Simulation summary

compound; case; method; remark; energy difference between final and initial states, E_f − Ei [eV]
a Si dangling bond (backed by two O and one Si) near the interface of SiO2 on Si(111); 1.4 Å into the amorphous SiO2 from interface 1, total charge 0, reaction: Si• + HCl → Si-Cl + H; r2SCAN+rVV10; "one path at one site in one model; the released atom ends up bonded, not free; the start was held apart, and is no minimum; the path dips below its start; not checked against measurements"; -1.30